DFT results

DFT-r2SCAN gives CaMg31Ru32P32 (calcium magnesium ruthenium phosphide) [No. 8] a magnetic moment of 0.0 μB per atom.
DFT-r2SCAN predicts that Rh2CrIn [Fm-3m] has a calculated density of 10.18 g/cm^3, an energy relative to competing phases of 17 meV per atom, a cohesive energy per atom of 4.51 eV/atom and a density of states at the Fermi energy of 1.08 per eV per atom.
the study of adsorption in HSE06 (starting from r2SCAN's structures) predicts that a (001)-oriented surface of HfZr4C5 (hafnium zirconium carbide) [No. 139] (remark: on one of two sides that nearly tie) has a HSE06 adsorption energy of H of -0.85 eV, an E_ads of OH (HSE06) of 0.372 eV and a ΔE_ads(H) − ΔE_ads(OH) (HSE06) of -1.23 eV.
a hydrogen-like model (on r2SCAN's band mass) gives Cl on Se's site in Zn2TeSe [R3m] (remark: a hydrogen-like estimate) a HSE06-calculated depth ΔE of the deepest defect level from the closer of Ec and Ev of 0.02 eV and a Cl donor level below the conduction band minimum (HSE06) of 0.02 eV.